Calculated properties

At the hybrid DFT (HSE06) level, monoclinic CdMgSSe (#8) shows a softest optical mode frequency at q = 0 (negative if unstable) of 40.70 cm⁻¹.